1. (0001) surface of ruthenium with every fcc hollow occupied by one hydrogen atom, surface Ru atom (bonded to 4 H and 9 Ru, and to Al of the adsorbate; 0.2 Å above the adsorbate-free surface's top heavy atom; one of 2 alike) beside intact adsorbed AlH3(NMe3), coverage 0.99 per nm²: r²SCAN on r²SCAN+rVV10 geometries Bader atomic charge q(Ru) in the electronic ground state 0.02 e, Bader charge on Ru in the core-hole state, including the charge of the hole -0.25 e
2. amorphous Ta$_{3}$N$_{5}$ with one added Ru atom, charge 0, mean over cells: r2SCAN (remark: a learned potential made the glass) Bader charge of ruthenium (Ru) at the saddle point of the diffusion hop 0.35 e, M$_{tot}$ at the migration TS 0.0 Bohr magnetons, NN distance of Ru (migration transition state, TS) 1.98 Å, strain energy of the amorphous host at the migration saddle point 2.06 eV